{"compound": "SiO2/Si0.75Ge0.25(110) interface with the Si0.75Ge0.25 strained to Si", "system": "Si dangling bond (backed by three Si, a centre of the Pb family) near the interface, 0.7 Å into the Si0.75Ge0.25 from interface 2, total charge -1, reaction: Si-H + H in a bond of the channel → bare Si + H2", "method": "HSE06 hybrid DFT", "remark": "one path at one site in one model; the bonds that change differ from those named; a higher saddle may be missing; a lower spin state wasn't relaxed; this method missed its lab check", "energy of the transition state relative to the neutral dangling bond alone, H2 in the gas and an electron at the conduction edge of Si0.75Ge0.25 [eV]": 1.71}